Calculated properties

[PET-OMat-S (machine-learned potential)] InIrNb [P-62m]: C44 = 66.57 GPa, Voigt-Reuss-Hill Poisson ratio ν_VRH = 0.333, polycrystalline P-wave velocity = 4.648 km s⁻¹, aggregate shear-wave velocity V_S = 2.326 km s⁻¹, Debye temperature from elastic constants = 298.8 K
[GGA-PBEsol] GaBa5 [P4/mmm]: DOS within ~0.2 eV of E_F = 1.459 states/eV per atom, isotropic shear modulus μ (Hill approximation) = 7.17 GPa, Hill Young's modulus E_H = 17.70 GPa, C11 = 29.45 GPa, C12 = 3.31 GPa, C13 = 5.87 GPa